Calculated properties

In3Ga2AsP4 [Imm2] by DFT (PBEsol) -> volume per atom 23.7 Å3/atom